DFT results

Calculations on Cd3MgZn2S4Se2 (space group P3m1) with PBEsol yield an energy of formation of -0.74 eV per atom.